Simulation summary

an extra C atom in amorphous Ru72B28, mean over cells, at the most stable site; DFT (r2SCAN) (remark: a most stable site has a host atom moved to another place, and a lower one may have been missed; a learned potential made the glass); shortest C–host distance 1.98 Å; carbon coordination number 5.7